First-principles data

## Y5Zn2 (C2/c)
r2SCAN results
average Bader charge of Y: 1.05 e
average Bader charge of Zn: -2.63 e